DFT results

[r²SCAN] Sn3HfO8 (space group Cmmm, #65): density = 7.49 g/cm³, energy above competing phases = 27 meV/atom, cohesive energy = 5.54 eV/atom
[HSE06] GaCsPo2 (space group I4/mcm, #140): volume = 40.9 Å³ per atom
[r²SCAN] WAl3 (space group C2/m): volume = 15.0 Å³ per atom
[HSE06] Al2TeO6 (space group P-31m, #162): computed least direct gap = 3.60 eV
[r²SCAN] LaSeO3F (space group P21/c, #14): volume = 15.2 Å³ per atom
[HSE06] ZrSrN2 (space group R-3m, #166): formation energy = -1.40 eV per atom
[r²SCAN] InSc4N3(10-12) surface (space group P63/mmc, #194): work function = 3.07 eV
[HSE06] Cu23O12 (space group P-3m1, #164): largest atomic moment = 0.12 μB, magnetisation = 0.03 T